First-principles data

CsY18N18 [P4/mmm] by r2SCAN+rVV10 => area-averaged γ of the equilibrium crystal shape (ECS) 0.45 J m-2, relative area of the most exposed facet family in the Wulff construction 74 %, flatness of the minimum-surface-energy crystal shape 5.85, elongation of the crystal's equilibrium form 1, Wadell sphericity of the Wulff polyhedron 0.56, nanoparticle formation energy (size 5 nm) -1.791 eV atom⁻¹
SrLu2HfS6 [C2/m, monoclinic] by r2SCAN+rVV10 => calculated density 5.54 g/cc, energy relative to competing phases 72 meV/atom, cohesive energy of the solid 5.80 eV atom⁻¹
Nb3WCrSiB2 [Fmm2, orthorhombic] by LDA => net magnetization 0.00 μB per atom
SrYScHf2N5 [R3m, rhombohedral] by r²SCAN => incompressibility 195 GPa
CoNi2Ga4 [I4/mmm, tetragonal] by r²SCAN => formation energy from the elements -0.28 eV atom⁻¹
BiInSe3 [R3m] by r2SCAN+rVV10 => incompressibility 35 GPa
CuAs11S12Br12 [P1, triclinic] by HSE06+D3 => theoretical Eg (with SOC) 0.94 eV, calculated density 4.24 g/cc, energy relative to competing phases 57 meV/atom
Cs2Li2WAs2Se2 [P2/c, monoclinic] by r²SCAN => calculated density 4.61 g/cc, cohesive energy of the solid 3.45 eV atom⁻¹